Computed values

Q: What does r²SCAN+rVV10 give for initially unpassivated tungsten (100) surface with fluorine adsorbed to an areal density of 5.0 atoms/nm² (0.80 nm² slab cell) (remark: from a provisional projection; r2SCAN+rVV10's magnetism here may be an artefact)?
A: The mean F-W ICOHP (added F bonded to 1 W) is -6.18 eV and the mean F-W bond order ICOBI (added F bonded to 1 W) is 0.69.

Q: What does ωB97M-V//ωB97X-D3(BJ) give for the homogeneous gas-phase protolytic reaction between GeH3OCH3 and CH3OH producing GeH2(OCH3)2 and H2?
A: The reaction enthalpy at 298 K is -36.8 kJ/mol, the Gibbs energy of reaction at 100 °C and 1 bar is -19.4 kJ/mol, the Gibbs energy of reaction at 200 °C and 1 bar is -14.6 kJ/mol, the Gibbs energy of reaction at 300 °C and 1 bar is -10.0 kJ/mol and the Gibbs energy of reaction at 400 °C and 1 bar is -5.6 kJ/mol.

Q: What does r²SCAN+rVV10 on rescaled rev-vdW-DF2 geometries give for Ir substituting for one Ti atom in the first layer of the Ti(0001) surface (remark: the same calculation in rev-vdW-DF2 missed its lab check on pure metals; magnetic, but relaxed without spin)?
A: The substitution energy (Ir taken from solid Ir, Ti returned to solid Ti) is -1.94 eV and the segregation energy (from the like site 4.5 Å deep, negative if this site is favored) is -0.39 eV.

Q: What does HSE06 give for S_Si-Au_Si in diamond cubic silicon (charge +1, spin 1, about C3v symmetry, nucleus: Si with 4 Si at 2.35 to 2.36 Å, 7.7 Å from the atom with the most spin, mean of 6 alike) (remark: the ground state is unsure)?
A: The net spin on the atom (in its Voronoi cell) is 0.015 electrons, the net s spin on the atom (in its PAW sphere) is 0.001 electrons, the net p spin on the atom (in its PAW sphere) is 0.006 electrons and the net d spin on the atom (in its PAW sphere) is 0.001 electrons.

Task: estimate the HSE06//r²SCAN+rVV10 result for the (-111) surface of monoclinic HfO2, bare at first, then loaded with 5.3 HF per nm² (1.31 nm² slab cell) (remark: a rebuilt layer, which a real surface needn't reach).
Answer: highest occupied level of the slab's upper half (relative to vacuum) -8.10 eV and lowest unoccupied level of the slab's upper half (relative to vacuum) -2.15 eV

Q: What does ωB97M-V/SMD//B3LYP-D4 give for the third intermediate in the aqueous cleavage of the Ge-O bond of Ge(OH)3-OGe(OH)3 (a cluster model of GeO2) by acid hydrolysis with H3O⁺ (6 further explicit waters, etchant at 1 mol/L, associative path; at this point: adduct)?
A: The Ge-O Wiberg bond order (bond to the leaving group) is 0.31, the intrinsic atomic orbital charge on the central Ge is 1.75 e and the intrinsic atomic orbital charge on the leaving O is -0.80 e.

Task: estimate the optB88-vdW//rev-vdW-DF2 result for the reaction Rh(C2H4)2(acac)* → Rh(C2H4)(acac)* + C2H4* on Rh(111) precovered with 15.9 Zn per nm² (1.57 nm² cell, acac: acetylacetonate) (remark: the same calculation in rev-vdW-DF2 missed its lab check on clean surfaces' barriers; it binds differently on the clean surface; the clean surface's value is doubtful).
Answer: energy of the transition state less that on the clean surface, both relative to the gas 1.70 eV

Task: estimate the HSE06 ΔSCF on r²SCAN geometries result for Sc_Zr-Mg_Zr in monoclinic zirconia (charge -1, atom: Sc with 6 O at 2.08 to 2.26 Å, part of the defect) (remark: such values missed their lab check, which had only other elements).
Answer: core-level Sc 2p binding-energy shift (relative to Sc on Zr's site at charge -1) 0.03 eV